When CoIrAg14 (Cmmm) is calculated with HSE12s, the computed bandgap is 0.00 eV.